hexagonal La₃ZnAlS₇ (P6₃, no. 173) | HISS+SOC | calculated widest gap near the Fermi level: 3.632 eV | calculated gap between filled and empty levels: 3.632 eV
monoclinic GaScInN₃ (Cc, no. 9) | DFT-r2SCAN | energy of mixing from GaIn2N3 and GaSc2N3 in the Imm2 structure: -4.662 meV/atom
orthorhombic La₂OS₂ (Ibam, no. 72), nitrogen-for-oxygen substitution (N_O), substitution level 1/6 | DFT-r2SCAN | lattice constant a: 6.522 Å | lattice constant b: 11.68 Å | lattice constant c: 5.960 Å | mean distance from the doped site to its 4 nearest neighbours: 2.410 Å | change in volume per atom: 0.468 %
wurtzite-derived Mg₂SbN₃(100) slab, film 10.3 angstroms in thickness | DFT-r2SCAN | ionization energy: 5.06 eV
triclinic ordered AgIn₀.₅Ga₀.₅Se₀.₅Te₁.₅ (P1, no. 1) | mBJ | hole mass (harmonic mean over directions): 0.309 m_e
Ta4W3Mo4 (C2/m), (110) surface, 4.4 Å film | DFT-HSE06 | density of states within about 0.2 eV of the Fermi level: 0.696 states/eV per atom
trigonal Sc₂Se (P-3m1, no. 164), neutral scandium self-interstitial (Scᵢ), 27-atom host supercell | DFT-r2SCAN (remark: doubtful: a label or description may not fit the structure that was computed) | largest shift of a host atom: 2.534 Å
Be2SnPbSb4 (I-4) | DFT-HSE06 | density of states within about 0.4 eV of the Fermi level: 0.052 states/eV per atom
rhombohedral PtPd₄Se₈ (R-3m, no. 166) | MACE-MPA-0 (machine-learned potential) | bulk modulus: 52 GPa
tetragonal Sc₂NiGa (P4/mmm, no. 123), neutral gallium vacancy (V_Ga), 32-atom host supercell | DFT-PBEsol | density of states within about 0.4 eV of the Fermi level: 0.681 states/eV per atom
monoclinic InGa₅TeSe₅ (Cm, no. 8) | PBEsol+D3 | mean electron effective mass: 0.11 m_e
tetragonal La₂Sc₂Sb₂P(100) slab (I4/mmm, no. 139), film 7.2 angstroms in thickness | r2SCAN+SOC (remark: doubtful: it includes the strain energy of another functional's geometry) | surface energy: 0.83 J/m2